DFT results

Calculations on a film of TaSi2(10-10) [P6422] on SnO2(100) [P42/mnm] with r²SCAN+rVV10 with HSE06 band edges (remark: this method failed a lab check: a barrier's change between two metals on one substrate) yield an electron barrier of 0.0260 eV and a hole barrier of 2.83 eV.

Calculations on the SnTe(110) [Fm-3m]/Ge(110) [Fd-3m] interface, coincidence cell 2 with r²SCAN+rVV10 yield a work of separation of 0.889 J/m², a shortest distance across of 2.70 Å and an interface dipole of -0.458 eV.

With HSE06 hybrid DFT, we obtain for Bi2GeO5 (Cmc21, orthorhombic) a calculated band gap of 3.76 eV. Measurements on Bi2GeO5 (orthorhombic, Cmc21) find an optical gap of 3.35 eV (powder, nanostructure, from absorption edge near 370 nm, nanosheet microflowers, UV-vis diffuse reflectance).

With HSE06 with spin–orbit coupling, we obtain for the GaSb/In0.5Al0.375Ga0.125As interface, (001) orientation, at the in-plane lattice constant of In0.625Al0.375As an electron barrier from the first layer into the second of -0.533 eV, a hole barrier from the first layer into the second of 0.962 eV, a calculated first layer's gap of 0.688 eV and a calculated second layer's gap of 1.12 eV.

With DFT (PBEsol), we obtain for CuZn2GaO4 (Pmn21) a formation energy of -1.34 eV per atom.

Calculations on Fm-3m NaCl(100) on R-3m Ca2PI(10-14) with r²SCAN+rVV10 yield a work of separation of 0.302 J/m², a shortest distance across of 2.94 Å and an interface dipole of -0.667 eV.

With r²SCAN+rVV10 with HSE06 band edges, we obtain for Sn(100) on SrF2(111) (fluorite structure) an electron barrier of 3.62 eV.

With r²SCAN+rVV10 with HSE06 band edges, we obtain for the Bi2SiO5(100) [Cmc21]/Y2MoO6(100) [C2/c] interface a valence offset (film less substrate) of -0.460 eV and a conduction offset (film less substrate) of -0.0537 eV.

With r²SCAN+rVV10, we obtain for the PbCl2(001) [Pnma]/Te2SO7(110) [Pmn21] interface, coincidence cell 4 a work of separation of 0.273 J/m², a shortest distance across of 2.51 Å and an interface dipole of -0.255 eV.

With r²SCAN+rVV10 with HSE06 band edges, we obtain for P4/nmm BiOCl(001) on Pnma Sb2S3(101), fit 2 a valence offset (film less substrate) of -1.75 eV and a conduction offset (film less substrate) of -0.168 eV.

Calculations on a Sr/Ge(001) Schottky contact with r²SCAN with HSE06 band edges yield an electron barrier of 0.107 eV and a hole barrier of 0.546 eV.

With r²SCAN+rVV10, we obtain for R-3m Y2C(10-14) on Fm-3m CaS(100) (remark: this method failed a lab check: work of separation) a work of separation of 0.602 J/m².

With r²SCAN+rVV10, we obtain for the KF(100) [Fm-3m]/Bi2MoO6(100) [Pca21] interface a work of separation of 0.630 J/m², a shortest distance across of 2.26 Å and an interface dipole of -2.02 eV.

With r²SCAN+rVV10, we obtain for TaZrN2 (P63/mmc, hexagonal) (partner: Zn(0001), face: (0 0 1)) a work of adhesion to Zn(0001) by r2SCAN+rVV10 of 2.21 J/m², a wetting ratio with Zn(0001) by r2SCAN+rVV10 of 1.85 and an energy of the interface with Zn(0001) by r2SCAN+rVV10 of 1.23 J/m².

With r2SCAN meta-GGA, we obtain for a (111)-oriented Al2Sc6O surface (Fm-3m, cubic) a work function of 3.74 eV.

With r2SCAN meta-GGA, we obtain for Fe5Mn3W4 (P-6m2, hexagonal) (partner: Zn(0001)) a work of adhesion to Zn(0001) by r2SCAN of 3.39 J/m².

With r²SCAN+rVV10, we obtain for the BaF2(111) [Fm-3m]/Ag2O3(110) [Fdd2] interface a work of separation of 0.509 J/m², a shortest distance across of 2.32 Å and an interface dipole of -0.480 eV.

Calculations on a film of ScAl3(111) [Pm-3m] on CaF2(111) [Fm-3m] with r²SCAN+rVV10 with HSE06 band edges (remark: this method failed a lab check: a barrier's change between two metals on one substrate) yield an electron barrier of 2.84 eV and a hole barrier of 6.65 eV.

Calculations on a (102)-oriented GaIn4N5 surface (P21, monoclinic) with r2SCAN meta-GGA yield a surface energy of 1.50 J/m².

With r²SCAN+rVV10 with HSE06 band edges, we obtain for 1L-phosphorene in contact with ZrSiSe (remark: this method failed a lab check: a barrier's change between two contacts, against spectra) an electron barrier of 0.950 eV and a hole barrier of 0.567 eV.

Calculations on the SrCl2(111) [Fm-3m]/Er2O2Se(0001) [P-3m1] interface with r²SCAN+rVV10 yield a work of separation of 0.316 J/m², a shortest distance across of 2.90 Å and an interface dipole of 0.0621 eV.

With r²SCAN+rVV10, we obtain for Fm-3m Ag(111) on Fm-3m Cu(110), fit 3 a work of separation of 2.68 J/m², a shortest distance across of 2.55 Å and a contact potential of -0.0533 eV.

Calculations on a (100)-oriented Ga3Zr4Lu2N3 surface (Cmcm, orthorhombic) with r2SCAN meta-GGA yield a surface energy of 1.75 J/m².

With r²SCAN+rVV10, we obtain for SnTi2O (P63/mmc, hexagonal) (partner: Al(111)) a work of adhesion to Al(111) by r2SCAN+rVV10 of 1.18 J/m², a wetting ratio with Al(111) by r2SCAN+rVV10 of 0.54 and an energy of the interface with Al(111) by r2SCAN+rVV10 of 1.22 J/m².

With r²SCAN+rVV10, we obtain for the Al(111) [Fm-3m]/TmTl(110) [Pm-3m] interface, coincidence cell 2 a work of separation of 1.77 J/m², a shortest distance across of 2.82 Å and a contact potential of 0.272 eV.

Calculations on the Ru5Si3(100) [Pbam]/GaF3(0001) [R-3c] interface with r²SCAN+rVV10 (remark: this method failed a lab check: work of separation) yield a work of separation of 1.62 J/m².

With r2SCAN meta-GGA, we obtain for the a-ZrO2–Ni interface (remark: a learned potential made the glass) a work function of the parted electrode of 4.38 eV and a unrelaxed work of separation of 1.94 J/m².

With HSE06 hybrid DFT, we obtain for InZnNS (Pca21, orthorhombic) a calculated band gap of 1.73 eV.

With r²SCAN+rVV10, we obtain for the Co(0001) [P63/mmc]/W(110) [Im-3m] interface, coincidence cell 2 a work of separation of 5.47 J/m², a shortest distance across of 2.54 Å and a contact potential of 0.0602 eV.

With r²SCAN+rVV10, we obtain for a HfS2/MoxW1−xSe2 (x = 0.5) van der Waals heterostructure a binding energy of 15.6 meV/Å², a spacing of 3.45 Å and an interface dipole of 0.0612 eV.

Calculations on the Ge/Si1−xGex (x = 0.03125) interface, (001) orientation, at the in-plane lattice constant of Si with HSE06 with spin–orbit coupling yield an electron barrier from the first layer into the second of -0.385 eV, a hole barrier from the first layer into the second of 1.03 eV, a calculated first layer's gap of 0.455 eV and a calculated second layer's gap of 1.10 eV.

Calculations on AlSrSiN3 (Cc, monoclinic) with r2SCAN meta-GGA yield a volume of 12.2 Å³ per atom.